Computed values

monoclinic (P21/c) HfO2 with La on 12.5% of the cation sites, Ge on 6.25% of the cation sites and compensating vacancies on 3.12% of the O sites, stress-free, one quasi-random Hf26La4Ge2O62 cell by LDA (remark: not checked against measurements; the monoclinic phase is strongly distorted) → smallest of the three pseudocubic lattice parameters 5.103 Å, intermediate axis length of the pseudocubic unit cell 5.148 Å, largest pseudocubic lattice parameter 5.255 Å
Mg-doped antipolar orthorhombic Pbca ZrO$_{2}$ with 3.12% Mg on the cation sites and 1.56% charge-compensating O vacancies on the O sites, Zr$_{31}$MgO$_{63}$ SQS supercell, one configuration, matched to the polar phase's (111) plane at -3% biaxial strain, own lowest-energy orientation by LDA (remark: not checked against measurements) → smallest of the three pseudocubic lattice parameters 4.945 Å, intermediate axis length of the pseudocubic unit cell 4.996 Å, largest pseudocubic lattice parameter 5.143 Å
P21/c phase of ZrO$_{2}$, on a (101) polar-phase template at -1% epitaxial strain, each phase in its own minimum-energy orientation by PBEsol (remark: not checked against measurements; the monoclinic phase is strongly distorted) → smallest of the three pseudocubic lattice parameters 5.000 Å, intermediate axis length of the pseudocubic unit cell 5.184 Å, largest pseudocubic lattice parameter 5.475 Å
Si-substituted Hf$_{0.5}$Zr$_{0.5}$O$_{2}$ in the antipolar orthorhombic Pbca structure (6.25% of cation sites) with uncompensated vacancies on 3.12% of the O sublattice, fully relaxed, single Hf$_{15}$Zr$_{15}$Si$_{2}$O$_{62}$ SQS by LDA (remark: not checked against measurements) → smallest of the three pseudocubic lattice parameters 4.959 Å, intermediate axis length of the pseudocubic unit cell 5.004 Å, largest pseudocubic lattice parameter 5.166 Å
monoclinic P21/c HfO$_{2}$ with 12.5% cation-site Sc doping and 3.12% of O sites vacant for charge compensation, Hf$_{28}$Sc$_{4}$O$_{62}$ SQS supercell, one configuration, matched to the polar phase's (001) plane at -2% biaxial strain, own lowest-energy orientation by r²SCAN (remark: not checked against measurements) → smallest of the three pseudocubic lattice parameters 4.940 Å, intermediate axis length of the pseudocubic unit cell 5.116 Å, largest pseudocubic lattice parameter 5.369 Å
silicon-doped tetragonal HfO$_{2}$ (P42/nmc) at 12.5% cation substitution, dopants stacked in consecutive adjacent cation planes normal to the polar structure's b axis, no applied stress or strain, modeled with a Hf$_{28}$Si$_{4}$O$_{64}$ cell by PBEsol (remark: not checked against measurements) → smallest of the three pseudocubic lattice parameters 4.963 Å, intermediate axis length of the pseudocubic unit cell 5.051 Å, largest pseudocubic lattice parameter 5.096 Å
antipolar orthorhombic (Pbca) ZrO2 with Ce on 6.25% of the cation sites, with the dopants filling adjacent cation planes in turn, normal to the polar phase's c axis, no applied stress or strain, modeled with a Zr$_{30}$Ce$_{2}$O$_{64}$ cell by LDA → smallest of the three pseudocubic lattice parameters 5.018 Å, intermediate axis length of the pseudocubic unit cell 5.055 Å, largest pseudocubic lattice parameter 5.227 Å
La,Ge-codoped m-Hf$_{0.5}$Zr$_{0.5}$O$_{2}$ (P21/c), 12.5% La and 6.25% Ge per cation site, compensating V_O on 3.12% of O sites, fully relaxed, single Hf$_{13}$Zr$_{13}$La$_{4}$Ge$_{2}$O$_{62}$ SQS by LDA (remark: not checked against measurements) → smallest of the three pseudocubic lattice parameters 5.121 Å, intermediate axis length of the pseudocubic unit cell 5.163 Å, largest pseudocubic lattice parameter 5.266 Å
ZrO$_{2}$, tetragonal, S.G. P42/nmc, 6.25% of cation sites occupied by Ge, Zr$_{30}$Ge$_{2}$O$_{64}$ SQS supercell, one configuration, matched to the polar phase's (111) plane at 0% biaxial strain, own lowest-energy orientation by r2SCAN+rVV10 (remark: not checked against measurements) → smallest of the three pseudocubic lattice parameters 5.064 Å, intermediate axis length of the pseudocubic unit cell 5.077 Å, largest pseudocubic lattice parameter 5.222 Å
tetragonal (P42/nmc) phase of HfO$_{2}$ with cation-site La on 12.5% of cation sites and anion-site F on 6.25% of anion sites, fully relaxed, single Hf$_{28}$La$_{4}$O$_{60}$F$_{4}$ SQS by PBEsol (remark: not checked against measurements; the tetragonal cell is distorted, and is tetragonal only on average) → smallest of the three pseudocubic lattice parameters 5.162 Å, intermediate axis length of the pseudocubic unit cell 5.172 Å, largest pseudocubic lattice parameter 5.185 Å
monoclinic P21/c Hf$_{0.5}$Zr$_{0.5}$O$_{2}$ with 6.25% cation-site Y doping and 1.56% of O sites vacant for charge compensation, Hf$_{15}$Zr$_{15}$Y$_{2}$O$_{63}$ SQS supercell, one configuration, matched to the polar phase's (001) plane at -2% biaxial strain, own lowest-energy orientation by PBEsol (remark: not checked against measurements) → smallest of the three pseudocubic lattice parameters 4.949 Å, intermediate axis length of the pseudocubic unit cell 5.148 Å, largest pseudocubic lattice parameter 5.388 Å
12.5 cat.% Y-doped ZrO$_{2}$ in the m-phase (P21/c) with 3.12% of its O sites vacant for charge balance and the dopants progressively filling adjoining cation layers perpendicular to the b direction of the ferroelectric cell, no applied stress or strain, modeled with a Zr$_{28}$Y$_{4}$O$_{62}$ cell by HSE06 (remark: not checked against measurements) → smallest of the three pseudocubic lattice parameters 5.196 Å, intermediate axis length of the pseudocubic unit cell 5.224 Å, largest pseudocubic lattice parameter 5.331 Å
antipolar orthorhombic Pbca HfO$_{2}$ with a silicon cation fraction of 6.25%, Hf$_{30}$Si$_{2}$O$_{64}$ SQS supercell, one configuration, matched to the polar phase's (111) plane at +2% biaxial strain, own lowest-energy orientation by PBEsol (remark: not checked against measurements) → smallest of the three pseudocubic lattice parameters 5.036 Å, intermediate axis length of the pseudocubic unit cell 5.072 Å, largest pseudocubic lattice parameter 5.235 Å
Hf$_{0.5}$Zr$_{0.5}$O$_{2}$:Sc,F (P21/c monoclinic) with 6.25% cation-site Sc and 3.12% anion-site F, fully relaxed, single Hf$_{15}$Zr$_{15}$Sc$_{2}$O$_{62}$F$_{2}$ SQS by LDA (remark: not checked against measurements) → smallest of the three pseudocubic lattice parameters 5.072 Å, intermediate axis length of the pseudocubic unit cell 5.151 Å, largest pseudocubic lattice parameter 5.232 Å
antipolar orthorhombic Pbca HfO$_{2}$ with 3.12% uncompensated O vacancies on the O sites, epitaxially matched to polar-phase (111) at -2% in-plane biaxial strain, oriented to minimize its own energy, Hf$_{32}$O$_{62}$ cell by LDA (remark: not checked against measurements) → smallest of the three pseudocubic lattice parameters 4.915 Å, intermediate axis length of the pseudocubic unit cell 4.941 Å, largest pseudocubic lattice parameter 5.139 Å
monoclinic (P21/c) Hf0.5Zr0.5O2 with Al on 6.25% of the cation sites, Sc on 6.25% of the cation sites and compensating vacancies on 3.12% of the O sites, stress-free, one quasi-random Hf14Zr14Al2Sc2O62 cell by r²SCAN (remark: not checked against measurements) → smallest of the three pseudocubic lattice parameters 5.108 Å, intermediate axis length of the pseudocubic unit cell 5.166 Å, largest pseudocubic lattice parameter 5.289 Å
monoclinic P21/c ZrO$_{2}$ with 6.25% cation-site La doping and 1.56% of O sites vacant for charge compensation, Zr$_{30}$La$_{2}$O$_{63}$ SQS supercell, one configuration, matched to the polar phase's (111) plane at +1% biaxial strain, own lowest-energy orientation by PBEsol (remark: not checked against measurements) → smallest of the three pseudocubic lattice parameters 4.976 Å, intermediate axis length of the pseudocubic unit cell 5.127 Å, largest pseudocubic lattice parameter 5.332 Å
antipolar o-ZrO$_{2}$ (Pbca) with 6.25% of cation sites occupied by Sc and 6.25% by Nb, fully relaxed, single Zr$_{28}$Sc$_{2}$Nb$_{2}$O$_{64}$ SQS by r2SCAN+rVV10 (remark: not checked against measurements) → smallest of the three pseudocubic lattice parameters 5.015 Å, intermediate axis length of the pseudocubic unit cell 5.071 Å, largest pseudocubic lattice parameter 5.246 Å
monoclinic P21/c Hf$_{0.5}$Zr$_{0.5}$O$_{2}$ with 18.8% cation-site Dy doping and 4.69% of O sites vacant for charge compensation, fully relaxed, single Hf$_{13}$Zr$_{13}$Dy$_{6}$O$_{61}$ SQS by r²SCAN (remark: not checked against measurements) → smallest of the three pseudocubic lattice parameters 5.207 Å, intermediate axis length of the pseudocubic unit cell 5.231 Å, largest pseudocubic lattice parameter 5.353 Å
monoclinic (P21/c) Hf0.5Zr0.5O2 with Ce on 6.25% of the cation sites, clamped to the polar phase's (001) plane at -1% biaxial strain, in its own lowest orientation, one quasi-random Hf15Zr15Ce2O64 cell by LDA (remark: not checked against measurements) → smallest of the three pseudocubic lattice parameters 4.974 Å, intermediate axis length of the pseudocubic unit cell 5.163 Å, largest pseudocubic lattice parameter 5.287 Å
vacancy-compensated antipolar Pbca-ZrO$_{2}$ (3.12 cation% Al, 3.12 cation% Sc, 1.56% of O sites vacant), fully relaxed, single Zr$_{30}$AlScO$_{63}$ SQS by LDA (remark: not checked against measurements) → smallest of the three pseudocubic lattice parameters 4.979 Å, intermediate axis length of the pseudocubic unit cell 5.028 Å, largest pseudocubic lattice parameter 5.192 Å
polar orthorhombic (Pca21) ZrO2 with Al on 6.25% of the cation sites and compensating vacancies on 1.56% of the O sites, clamped to the polar phase's (001) plane at +2% biaxial strain, in its own lowest orientation, one quasi-random Zr30Al2O63 cell by LDA (remark: not checked against measurements) → smallest of the three pseudocubic lattice parameters 4.933 Å, intermediate axis length of the pseudocubic unit cell 5.100 Å, largest pseudocubic lattice parameter 5.293 Å
polar orthorhombic (Pca21) HfO2 with Al on 6.25% of the cation sites and compensating vacancies on 1.56% of the O sites, clamped to the polar phase's (001) plane at -1% biaxial strain, in its own lowest orientation, one quasi-random Hf30Al2O63 cell by r2SCAN+rVV10 (remark: not checked against measurements) → smallest of the three pseudocubic lattice parameters 4.948 Å, intermediate axis length of the pseudocubic unit cell 5.062 Å, largest pseudocubic lattice parameter 5.171 Å
lutetium-doped tetragonal Hf$_{0.5}$Zr$_{0.5}$O$_{2}$ (space group P42/nmc) with Lu on 6.25% of its cation sites and compensating vacancies on 1.56% of its O sites, Hf$_{15}$Zr$_{15}$Lu$_{2}$O$_{63}$ SQS supercell, one configuration, matched to the polar phase's (001) plane at 0% biaxial strain, own lowest-energy orientation by PBEsol (remark: not checked against measurements; the tetragonal cell is distorted, and is tetragonal only on average) → smallest of the three pseudocubic lattice parameters 5.045 Å, intermediate axis length of the pseudocubic unit cell 5.081 Å, largest pseudocubic lattice parameter 5.248 Å